Simulation summary

DFT (PBEsol) predicts that ZrO2 in the tetragonal P42/nmc structure with Sc replacing 12.5% of the cations, charge-balanced by vacancies on 3.12% of the O sites (polar-phase (111) in-plane lattice, ε_∥ = -2%, this phase in its lowest-energy epitaxial orientation, single quasirandom Zr28Sc4O62 supercell) (remark: not checked against measurements) has a shortest edge of the pseudocubic cell of 5.059 Å, a middle edge of the pseudocubic cell of 5.072 Å and a longest edge of the pseudocubic cell of 5.134 Å.
DFT (LDA) predicts that polar orthorhombic (Pca21) ZrO2 with La on 6.25% of the cation sites and Ta on 6.25% of the cation sites (polar-phase (001) in-plane lattice, ε_∥ = 0%, this phase in its lowest-energy epitaxial orientation, single quasirandom Zr28La2Ta2O64 supercell) (remark: not checked against measurements) has a shortest edge of the pseudocubic cell of 5.052 Å, a middle edge of the pseudocubic cell of 5.065 Å and a longest edge of the pseudocubic cell of 5.230 Å.
DFT (LDA) predicts that the polar Pca2₁ phase of HfO2 with 6.25 cat.% Ba and compensating vacancies on 3.12% of O sites (polar-phase (111) in-plane lattice, ε_∥ = 0%, this phase in its lowest-energy epitaxial orientation, single quasirandom Hf30Ba2O62 supercell) (remark: not checked against measurements) has a shortest edge of the pseudocubic cell of 4.970 Å, a middle edge of the pseudocubic cell of 5.051 Å and a longest edge of the pseudocubic cell of 5.227 Å.
DFT (PBEsol) gives non-polar orthorhombic (Pbcn) HfO2 with Sc on 3.12% of the cation sites and H on 1.56% of the anion sites (stress-free, one quasi-random Hf31ScO63H cell) (remark: not checked against measurements) a shortest edge of the pseudocubic cell of 4.907 Å, a middle edge of the pseudocubic cell of 5.198 Å and a longest edge of the pseudocubic cell of 5.708 Å.
DFT (LDA) gives the polar Pca2₁ phase of HfO2 with 6.25 cat.% Y and compensating vacancies on 1.56% of O sites (polar-phase (111) in-plane lattice, ε_∥ = +2%, this phase in its lowest-energy epitaxial orientation, single quasirandom Hf30Y2O63 supercell) (remark: not checked against measurements) a shortest edge of the pseudocubic cell of 5.035 Å, a middle edge of the pseudocubic cell of 5.060 Å and a longest edge of the pseudocubic cell of 5.232 Å.
r2SCAN+rVV10 predicts that antipolar o-HfO2 (Pbca) with 6.25% Sr cation substitution compensated by 3.12% vacancies on the O sublattice (polar-phase (001) in-plane lattice, ε_∥ = -2%, this phase in its lowest-energy epitaxial orientation, single quasirandom Hf30Sr2O62 supercell) (remark: not checked against measurements) has a shortest edge of the pseudocubic cell of 4.921 Å, a middle edge of the pseudocubic cell of 5.153 Å and a longest edge of the pseudocubic cell of 5.250 Å.
DFT (r2SCAN) predicts that the polar Pca2₁ phase of ZrO2 with 6.25 cat.% La and compensating vacancies on 1.56% of O sites (polar-phase (111) in-plane lattice, ε_∥ = -2%, this phase in its lowest-energy epitaxial orientation, single quasirandom Zr30La2O63 supercell) (remark: not checked against measurements) has a shortest edge of the pseudocubic cell of 5.086 Å, a middle edge of the pseudocubic cell of 5.123 Å and a longest edge of the pseudocubic cell of 5.272 Å.
DFT (LDA) predicts that Y/P co-doped tetragonal Hf0.5Zr0.5O2 (P42/nmc) with 6.25% Y and 6.25% P on the cation sites (unstressed, disorder represented by a single Hf14Zr14Y2P2O64 quasirandom cell) (remark: not checked against measurements; the tetragonal cell is distorted, and is tetragonal only on average) has a shortest edge of the pseudocubic cell of 5.028 Å, a middle edge of the pseudocubic cell of 5.060 Å and a longest edge of the pseudocubic cell of 5.124 Å.
r2SCAN+rVV10 gives antipolar orthorhombic (Pbca) HfO2 with Ca on 6.25% of the cation sites and Nb on 12.5% of the cation sites (stress-free, one quasi-random Hf26Nb4Ca2O64 cell) (remark: not checked against measurements) a shortest edge of the pseudocubic cell of 4.989 Å, a middle edge of the pseudocubic cell of 5.055 Å and a longest edge of the pseudocubic cell of 5.222 Å.
DFT (LDA) predicts that ZrO2 in the antipolar Pbca structure with a cation-site Ti doping level of 12.5% (polar-phase (111) in-plane lattice, ε_∥ = 0%, this phase in its lowest-energy epitaxial orientation, single quasirandom Zr28Ti4O64 supercell) (remark: not checked against measurements) has a shortest edge of the pseudocubic cell of 4.949 Å, a middle edge of the pseudocubic cell of 4.997 Å and a longest edge of the pseudocubic cell of 5.181 Å.
DFT (PBEsol) gives antipolar orthorhombic (Pbca) Hf0.5Zr0.5O2 (clamped to the polar phase's (011) plane at 0% biaxial strain, in its own lowest orientation, one quasi-random Hf16Zr16O64 cell) (remark: not checked against measurements) a shortest edge of the pseudocubic cell of 5.008 Å, a middle edge of the pseudocubic cell of 5.061 Å and a longest edge of the pseudocubic cell of 5.242 Å.
DFT (r2SCAN) predicts that tetragonal (P42/nmc) Hf0.5Zr0.5O2 co-doped with Al on 6.25% and Ti on 3.12% of the cation sites, with compensating vacancies on 1.56% of the O sites (unstressed, disorder represented by a single Zr15Hf14Al2TiO63 quasirandom cell) (remark: not checked against measurements; the tetragonal cell is distorted, and is tetragonal only on average) has a shortest edge of the pseudocubic cell of 5.063 Å, a middle edge of the pseudocubic cell of 5.069 Å and a longest edge of the pseudocubic cell of 5.218 Å.
DFT (r2SCAN) gives tetragonal (P42/nmc) ZrO2 with Na on 6.25% of the cation sites and compensating vacancies on 4.69% of the O sites (stress-free, one quasi-random Zr30Na2O61 cell) (remark: not checked against measurements; the tetragonal cell has distorted in this method) a shortest edge of the pseudocubic cell of 5.112 Å, a middle edge of the pseudocubic cell of 5.118 Å and a longest edge of the pseudocubic cell of 5.176 Å.
DFT (LDA) predicts that antipolar orthorhombic (Pbca) ZrO2 with Sr on 6.25% of the cation sites and Mo on 6.25% of the cation sites (stress-free, one quasi-random Zr28Sr2Mo2O64 cell) (remark: not checked against measurements) has a shortest edge of the pseudocubic cell of 5.013 Å, a middle edge of the pseudocubic cell of 5.057 Å and a longest edge of the pseudocubic cell of 5.215 Å.
DFT (LDA) predicts that P42/nmc HfO2 with 3.12% of the anion sites occupied by N and 3.12% by H (Hf32O60N2H2 cell at its equilibrium lattice parameters) (remark: not checked against measurements) has a shortest edge of the pseudocubic cell of 5.003 Å, a middle edge of the pseudocubic cell of 5.003 Å and a longest edge of the pseudocubic cell of 5.093 Å.
r2SCAN+rVV10 gives HfO2 in the tetragonal P42/nmc structure with Na replacing 6.25% of the cations, charge-balanced by vacancies on 4.69% of the O sites (unstressed, disorder represented by a single Hf30Na2O61 quasirandom cell) (remark: not checked against measurements; the tetragonal cell is distorted, and is tetragonal only on average) a shortest edge of the pseudocubic cell of 5.076 Å, a middle edge of the pseudocubic cell of 5.085 Å and a longest edge of the pseudocubic cell of 5.116 Å.
DFT (PBEsol) gives polar orthorhombic (Pca21) Hf0.5Zr0.5O2 with Ba on 3.12% of the cation sites and compensating vacancies on 1.56% of the O sites (clamped to the polar phase's (111) plane at +3% biaxial strain, in its own lowest orientation, one quasi-random Zr16Hf15BaO63 cell) (remark: not checked against measurements) a shortest edge of the pseudocubic cell of 5.105 Å, a middle edge of the pseudocubic cell of 5.130 Å and a longest edge of the pseudocubic cell of 5.330 Å.
DFT (r2SCAN) gives polar orthorhombic Hf0.5Zr0.5O2 with Ti substituting for 12.5% of the cations (polar-phase (111) in-plane lattice, ε_∥ = +2%, this phase in its lowest-energy epitaxial orientation, single quasirandom Hf14Zr14Ti4O64 supercell) (remark: not checked against measurements) a shortest edge of the pseudocubic cell of 5.044 Å, a middle edge of the pseudocubic cell of 5.081 Å and a longest edge of the pseudocubic cell of 5.341 Å.
r2SCAN+rVV10 gives Y-doped m-HfO2 (P21/c, 12.5% cation substitution, charge-compensating vacancies at 3.12% of O sites, dopants sequentially filling neighboring cation planes normal to the polar-phase b axis) (Hf28Y4O62 cell at its equilibrium lattice parameters) a shortest edge of the pseudocubic cell of 5.144 Å, a middle edge of the pseudocubic cell of 5.204 Å and a longest edge of the pseudocubic cell of 5.277 Å.
r2SCAN+rVV10 predicts that Ge-doped tetragonal Hf0.75Zr0.25O2 (P42/nmc) with 3.12% of the cation sites substituted (unstressed, disorder represented by a single Hf23Zr8GeO64 quasirandom cell) (remark: not checked against measurements) has a shortest edge of the pseudocubic cell of 5.051 Å, a middle edge of the pseudocubic cell of 5.051 Å and a longest edge of the pseudocubic cell of 5.184 Å.
r2SCAN+rVV10 predicts that polar orthorhombic (Pca21) HfO2 with Al on 6.25% of the cation sites and Nb on 6.25% of the cation sites (polar-phase (001) in-plane lattice, ε_∥ = 0%, this phase in its lowest-energy epitaxial orientation, single quasirandom Hf28Al2Nb2O64 supercell) (remark: not checked against measurements) has a shortest edge of the pseudocubic cell of 4.979 Å, a middle edge of the pseudocubic cell of 5.022 Å and a longest edge of the pseudocubic cell of 5.235 Å.
r2SCAN+rVV10 gives antipolar Pbca ZrO2 co-doped with 6.25% V on the cation sublattice and 3.12% N on the anion sublattice (unstressed, disorder represented by a single Zr30V2O62N2 quasirandom cell) (remark: not checked against measurements) a shortest edge of the pseudocubic cell of 5.014 Å, a middle edge of the pseudocubic cell of 5.072 Å and a longest edge of the pseudocubic cell of 5.242 Å.
r2SCAN+rVV10 predicts that anion-doped polar o-HfO2 with 3.12% of the anion sites occupied by N and 1.56% of the O sites vacant as charge compensation (constrained to polar-phase (001) (ε_biaxial = 0%), own most stable orientation, Hf32O61N2 per cell) (remark: not checked against measurements) has a shortest edge of the pseudocubic cell of 5.020 Å, a middle edge of the pseudocubic cell of 5.063 Å and a longest edge of the pseudocubic cell of 5.227 Å.
DFT (PBEsol) predicts that P21/c Hf0.5Zr0.5O2 co-doped with 12.5% Y on the cation sublattice and 6.25% F on the anion sublattice (unstressed, disorder represented by a single Hf14Zr14Y4O60F4 quasirandom cell) (remark: not checked against measurements) has a shortest edge of the pseudocubic cell of 5.173 Å, a middle edge of the pseudocubic cell of 5.211 Å and a longest edge of the pseudocubic cell of 5.329 Å.
r2SCAN+rVV10 gives P21/c Hf0.5Zr0.5O2 co-doped with 6.25% Al on the cation sublattice and 3.12% Cl on the anion sublattice (unstressed, disorder represented by a single Hf15Zr15Al2O62Cl2 quasirandom cell) (remark: not checked against measurements) a shortest edge of the pseudocubic cell of 5.136 Å, a middle edge of the pseudocubic cell of 5.152 Å and a longest edge of the pseudocubic cell of 5.365 Å.
r2SCAN+rVV10 predicts that (Sr, Mo) co-doped monoclinic HfO2 (P21/c) with 6.25% Sr and 6.25% Mo on the cation sites (unstressed, disorder represented by a single Hf28Sr2Mo2O64 quasirandom cell) (remark: not checked against measurements) has a shortest edge of the pseudocubic cell of 5.114 Å, a middle edge of the pseudocubic cell of 5.215 Å and a longest edge of the pseudocubic cell of 5.266 Å.
hybrid DFT (HSE06) predicts that Hf0.25Zr0.75O2 in the tetragonal P42/nmc structure with Ga replacing 12.5% of the cations, charge-balanced by vacancies on 3.12% of the O sites (unstressed, disorder represented by a single Zr21Hf7Ga4O62 quasirandom cell) (remark: not checked against measurements; the tetragonal cell is distorted, and is tetragonal only on average) has a shortest edge of the pseudocubic cell of 5.059 Å, a middle edge of the pseudocubic cell of 5.083 Å and a longest edge of the pseudocubic cell of 5.155 Å.
DFT (PBEsol) predicts that antipolar orthorhombic (Pbca) HfO2 with Se on 3.12% of the anion sites (Hf32O62Se2 cell at its equilibrium lattice parameters) (remark: not checked against measurements) has a shortest edge of the pseudocubic cell of 5.038 Å, a middle edge of the pseudocubic cell of 5.075 Å and a longest edge of the pseudocubic cell of 5.261 Å.
r2SCAN+rVV10 predicts that antipolar orthorhombic (Pbca) HfO2 with Sc on 9.38% of the cation sites and P on 9.38% of the cation sites (stress-free, one quasi-random Hf26Sc3P3O64 cell) (remark: not checked against measurements) has a shortest edge of the pseudocubic cell of 5.020 Å, a middle edge of the pseudocubic cell of 5.069 Å and a longest edge of the pseudocubic cell of 5.214 Å.
DFT (LDA) gives the polar Pca2₁ phase of HfO2 with 12.5 cat.% Al and compensating vacancies on 3.12% of O sites (polar-phase (111) in-plane lattice, ε_∥ = 0%, this phase in its lowest-energy epitaxial orientation, single quasirandom Hf28Al4O62 supercell) (remark: not checked against measurements) a shortest edge of the pseudocubic cell of 4.929 Å, a middle edge of the pseudocubic cell of 4.970 Å and a longest edge of the pseudocubic cell of 5.184 Å.
DFT (LDA) predicts that tetragonal (P42/nmc) ZrO2 with Sc on 6.25% of the cation sites and Cl on 3.12% of the anion sites (stress-free, one quasi-random Zr30Sc2O62Cl2 cell) (remark: not checked against measurements; the tetragonal cell is distorted, and is tetragonal only on average) has a shortest edge of the pseudocubic cell of 5.065 Å, a middle edge of the pseudocubic cell of 5.081 Å and a longest edge of the pseudocubic cell of 5.171 Å.
DFT (PBEsol) gives polar orthorhombic Hf0.5Zr0.5O2 with Sn substituting for 6.25% of the cations (polar-phase (111) in-plane lattice, ε_∥ = +2%, this phase in its lowest-energy epitaxial orientation, single quasirandom Hf15Zr15Sn2O64 supercell) (remark: not checked against measurements) a shortest edge of the pseudocubic cell of 5.070 Å, a middle edge of the pseudocubic cell of 5.088 Å and a longest edge of the pseudocubic cell of 5.307 Å.